Calculated properties

Task: estimate the r2SCAN result for C3 Ga1 Ti4 in P6$_{3}$/mmc.
Answer: net moment 0.0 μB/atom